Calculations on a vacant O site with 2 of the surrounding O atoms replaced by 2 N near the SiO2/InGaZnO4 interface (both amorphous, model 2) (in the amorphous InGaZnO4, 3.2 Å away from interface 1) with HISS (remark: one site in one model; a metastable level in HSE06; the glass itself may hold the carrier; the defect moves or rebonds away from this site; includes a wider rearrangement of the stack; the same calculation in HSE06 missed its lab check) yield an ε(+3/+2) − E_VBM, a-InGaZnO4 of 2.98 eV and an ε(+2/+1) − E_VBM, a-InGaZnO4 of 3.22 eV.